YAuIn5 (space group P4/mmm)
functional: HSE06 hybrid DFT
E_form: -0.35 eV per atom